Calculated properties

As measured, MoO3 (Pnma) has an electron affinity of 6.4 eV. Within r²SCAN, the (10-1) surface of monoclinic MoO3 (Pc) (terminated by half a plane of O over 2 O and Mo2O, from the bulk band edges) is found to have an electron affinity of 6.54 eV. Within HSE, the (001) surface of tetragonal NiScON (P4/mmm) (terminated by NiO over ScN, from the bulk band edges) is found to have an electron affinity of 2.37 eV.